DFT results

NaFeSO4F (P-1), Se substituting for O (site 4 of 4), 1 in 16 by mBEEF => total spin moment per cell 0.000 μ_B, highest spin moment of any atom 3.697 μ_B
cubic Ca₆VO₈ (Fm3̄m), Na substitutional on Ca, substituted fraction x = 1/12 by DFT (PBEsol) => total spin moment per cell 1 μ_B, highest spin moment of any atom 0.420 μ_B